Calculated properties

tetragonal Co2FeIn (space group P4/mmm, #123) was studied in MACE-MPA-0 (machine-learned potential), where its elastic stiffness c44 equals 102.8 GPa, its Poisson's ratio (Voigt–Reuss–Hill average) equals 0.285, its polycrystalline longitudinal sound velocity equals 5.243 km s⁻¹, its transverse sound velocity vt of the polycrystalline aggregate equals 2.873 km s⁻¹ and its θD from the mean sound velocity equals 400.8 K.

Within MACE-MPA-0 (machine-learned potential), tetragonal Fe6CoPt5 (space group P4/mmm, #123) is found to have an elastic stiffness c44 of 112.7 GPa.

Within PET-OMAD-S (machine-learned potential), tetragonal W6PdZn (space group P4/mmm, #123) is found to have an elastic stiffness c44 of 168.8 GPa.

Within PET-OMat-S (machine-learned potential), Ni6GaSi2 (space group P-62m) is found to have an elastic stiffness c44 of 91.68 GPa, a Poisson's ratio (Voigt–Reuss–Hill average) of 0.324, a polycrystalline longitudinal sound velocity of 6.054 km s⁻¹, a transverse sound velocity vt of the polycrystalline aggregate of 3.092 km s⁻¹ and a θD from the mean sound velocity of 459.6 K.

Within PET-OMat-S (machine-learned potential), hexagonal GaNbC2 (space group P6_3mc, #186) is found to have an elastic stiffness c44 of 36.60 GPa, a Poisson's ratio (Voigt–Reuss–Hill average) of 0.343, a polycrystalline longitudinal sound velocity of 6.179 km s⁻¹, a transverse sound velocity vt of the polycrystalline aggregate of 3.021 km s⁻¹ and a θD from the mean sound velocity of 420.8 K.

Within SevenNet-l3i5 (machine-learned potential), tetragonal Mg4ScNbO8 (space group I-4, #82) is found to have an elastic stiffness c44 of 39.90 GPa, a Poisson's ratio (Voigt–Reuss–Hill average) of 0.344, a polycrystalline longitudinal sound velocity of 6.282 km s⁻¹, a transverse sound velocity vt of the polycrystalline aggregate of 3.060 km s⁻¹ and a θD from the mean sound velocity of 425.8 K.

rhombohedral Hf2Si3C5 (space group R3m, #160) was studied in DFT-PBE, where its elastic stiffness c44 equals -3.48 GPa.

In experiments on Au (Fm-3m), the C44 is 42 GPa (fcc), the Poisson's ratio is 0.42 (hard drawn), the longitudinal speed of sound is 3240 m/s (293 K, hard drawn), the transverse speed of sound is 1200 m/s (293 K, hard-drawn) and the Debye temperature is 165 K (low-temperature value). Au (space group Fm-3m) was studied in TPSS, where its elastic stiffness c44 equals 40.73 GPa, its Poisson's ratio (Voigt–Reuss–Hill average) equals 0.428, its polycrystalline longitudinal sound velocity equals 3.371 km s⁻¹, its transverse sound velocity vt of the polycrystalline aggregate equals 1.196 km s⁻¹ and its θD from the mean sound velocity equals 156.0 K.

Ge3SSe2 (space group P-3m1) was studied in PET-MAD-S 1.6 (machine-learned potential), where its elastic stiffness c44 equals 55.10 GPa, its Poisson's ratio (Voigt–Reuss–Hill average) equals 0.239, its polycrystalline longitudinal sound velocity equals 4.492 km s⁻¹, its transverse sound velocity vt of the polycrystalline aggregate equals 2.629 km s⁻¹ and its θD from the mean sound velocity equals 311.8 K.

Within GFN1-xTB (tight binding), rhombohedral Al4PAs3 (space group R3m, #160) is found to have an elastic stiffness c44 of 25.78 GPa, a Poisson's ratio (Voigt–Reuss–Hill average) of 0.306, a hardness (Vickers, empirical estimate) of 4.551 GPa, a polycrystalline longitudinal sound velocity of 5.554 km s⁻¹, a transverse sound velocity vt of the polycrystalline aggregate of 2.934 km s⁻¹ and a θD from the mean sound velocity of 350.9 K.

Within EAM (force field), rhombohedral NiAg (space group R-3m, #166) is found to have an elastic stiffness c44 of 33.45 GPa, a Poisson's ratio (Voigt–Reuss–Hill average) of 0.367, a polycrystalline longitudinal sound velocity of 4.309 km s⁻¹, a transverse sound velocity vt of the polycrystalline aggregate of 1.974 km s⁻¹ and a θD from the mean sound velocity of 271.2 K.

Within PET-OMat-S (machine-learned potential), GaTaC2 (space group P63mc) is found to have an elastic stiffness c44 of 40.69 GPa, a Poisson's ratio (Voigt–Reuss–Hill average) of 0.336, a polycrystalline longitudinal sound velocity of 5.232 km s⁻¹, a transverse sound velocity vt of the polycrystalline aggregate of 2.599 km s⁻¹ and a θD from the mean sound velocity of 362.0 K.